Simulation summary

compound  space group  case  method  remark  result
vapor-phase conversion of TiF4 to Ti(N(CH3)2)F3 by protonolysis with HN(CH3)2 (byproduct HF)  -  -  ωB97M-V//ωB97X-D3(BJ)  this method missed its lab check on activation energies; the saddle lies below the separated products  activation enthalpy at 298 K (from separated reactants, singlet path) 60.1 kJ/mol
bare W(110)  -  C atom (bonded to 3 H and Si; one of 5 alike) of intact adsorbed SiMe3(NHSiMe3), coverage 0.88 per nm²  r2SCAN on r2SCAN+rVV10 geometries  at best metastable, as a reacted form is lower  Bader charge of C (ground state) -0.69 e; range of the initial-state C 1s shifts over the like atoms (highest less lowest) 0.31 eV
[Ti(C5H8NO2)(OH)3(H2O)] in aqueous solution  -  octahedral, singlet, ligand bound by 1 amine N and 1 carboxyl O; ligand, in any protonation state: L-prolinate  B3LYP-D4/C-PCM with 12 explicit outer waters  -  mean bond length from Ti to the ligand's carboxyl O 2.048 Å; mean bond length from Ti to the ligand's amine N 2.265 Å; mean bond length from Ti to hydroxide 1.848 Å; mean bond length from Ti to water 2.184 Å; number of hydrogen bonds donated to the outer waters 4; number of hydrogen bonds accepted from the outer waters 6
sublimation 1/4 Zn4(OtBu)4(Et)4(s) → ZnC6H14O(g)  -  molecular crystal, space group P-1, 2 formula units per primitive cell, an ordered model of a disordered crystal  r2SCAN+rVV10//rev-vdW-DF2  the same calculation in rev-vdW-DF2 missed its lab check on differences between like compounds  static sublimation energy (no vibrations) 174.7 kJ/mol; sublimation enthalpy at 298 K (estimated as the static energy minus 2RT) 169.7 kJ/mol
Zn,O-codoped wurtzite Al0.75Sc0.25N with 8.33% of the cation sites occupied by Zn and 8.33% of the anion sites by O  -  stress-free, one quasi-random Al32Sc12Zn4N44O4 cell, single domain  DFT-PBEsol  not checked against measurements  elastic constant C11 295 GPa; elastic constant C12 142 GPa; elastic constant C13 124 GPa; elastic constant C33 211 GPa; elastic constant C44 90 GPa
*AlH(CH3)2I → *AlH(CH3)I + *CH3 on the Al-terminated (110) facet of Al3Ti  -  -  RPBE//rev-vdW-DF2  a bond is so stretched that an adsorbate may be little more than its pieces; only an estimate, as no saddle converged  activation barrier from the adsorbed reactant 0.20 eV
(101) face of alpha-cristobalite SiO2 carrying 4.9 hydroxyls per square nanometre as single silanols  -  In atom (in C2H6In; bonded to 2 C, and to 2 O of the surface) of the adsorbed product of the step O-H* + InMe3 → O-InMe2* + CH4, coverage 0.61 per nm²  HSE06 ΔSCF on r2SCAN+rVV10 geometries  its lab check passed, but had no case like this; its calibration, in a metal, may not carry over; the product may have lower forms  core-level In 3d5/2 binding energy (from the vacuum level of the adsorbate-free surface, calibrated to one measured line) 450.48 eV
WO3 (tungstia)  P2_1/c, monoclinic  molybdenum substitutional on tungsten  hybrid DFT (HSE06)  the carriers may be the host's own; a further charge may be stable  lowest stable charge -2 e
amorphous Al2O3 surface bearing 7.2 OH groups per nm²  -  reaction O-H* + CoCp2 → O-Co(C5H5)* + CpH (CoCp2 = bis(cyclopentadienyl)cobalt), 1.11 nm² cell  rev-vdW-DF2//r2SCAN+rVV10  not checked against measurements; one patch of a glass that a learned potential made; the slab has a lower form  reaction energy (from the separated reactants to the adsorbed products) 0.12 eV
HfSiO4  I41/amd  interstitial H next to interstitial H, charge -1, spin 1/2, about C2 symmetry, nucleus: Si with 2 H at 1.58 Å and 4 O at 1.70 to 1.74 Å, 1.58 Å from the atom with the most spin  PBEsol on HSE06 geometries  this charge is never the stable one; the isotropic part lacks core polarization  isotropic ²⁹Si hyperfine coupling a 11.0 MHz; axial ²⁹Si hyperfine coupling b (A∥ = a + 2b) -13.4 MHz
surface reaction cyclo[C(CH2CH3)CH(O)CHCHCHCH](ads) → cyclo[C(CH2CH2)CH(O)CHCHCHCH](ads) + H(ads) on Ru(10-11)  -  -  optB88-vdW//rev-vdW-DF2  not checked against measurements  reaction energy (each species adsorbed separately) -0.22 eV
an N dangling bond (backed by two Ga and one Al) near the interface of Al2O3 on Al0.25Ga0.75N(0001)  -  1.1 Å into the Al0.25Ga0.75N from interface 2, the N face, (000-1), of Al0.25Ga0.75N against Al2O3, total charge 0, reaction: N-H + H′2 → N-H′ + HH′  DFT (r2SCAN)  one path at one site in one model; not checked against measurements  forward barrier 2.63 eV; reverse barrier 2.63 eV; reaction energy (final less initial state) 0.00 eV
gas-phase reaction Sn(OMe)4 + NH3 → Sn(NH2)(OMe)3 + MeOH  -  -  ωB97M(2)//PBE0-D3(BJ)  not checked against measurements  reaction enthalpy at 298 K 16.3 kJ/mol
zincblende SiGe  F-43m, cubic  rhodium substitutional on silicon, an ordered alloy, charge -1, atom: Si with 4 Ge at 2.33 to 2.40 Å, 4.1 Å from the defect  DFT (r2SCAN)  metastable, as the same atoms form a lower defect  Bader charge of Si (ground state) 0.42 e; change in the Bader charge of Si (from the perfect crystal) 0.07 e
gaseous Rh(Me-amd)⁺  -  doublet, cation of: (N,N'-dimethylacetamidinato)rhodium  ωB97X-D3(BJ)  -  shortest Rh-N distance (center to ligand) 1.929 Å; longest Rh-N distance (center to ligand) 1.952 Å; N-Rh-N angle 66 degrees
the gas-phase dissociative ionization e⁻ + Si(SiH3)F → SiF⁺ + SiH3 + 2 e⁻  -  -  ωB97M-V//ωB97X-D3(BJ)  not checked against measurements  thermochemical threshold energy at 0 K 9.61 eV